First-principles data

crystal & system & functional & remark & lower bound on the uptake rate on W(110) relative to that on SiOCH at 150 °C, as log10 & upper limit of log10 of the uptake rate on W(110) over that on SiOCH at 150 °C \\
\hline
bare W(110) versus methylated amorphous SiO2 (a model of SiOCH), with 2.8 Si-CH3 and 1.4 OH per nm² & initial uptake of bis(ethylcyclopentadienyl)ruthenium after the inhibitor butanal (100 Pa; a full layer wherever it stays), precursor at 10 Pa & transition-state theory on rev-vdW-DF2//r²SCAN+rVV10 (no better than guessing on published processes) & this method missed its lab check on sticking probabilities; first steps on ideal surfaces, not a film's selectivity; one patch of a glass that a learned potential made; the limits are for a further step that takes 1 s or no time; the slab may have a lower form; this approach missed its lab check on selectivity; uptake on SiOCH may be too high; uptake on W(110) may be too high & -3.6 & -0.6 \\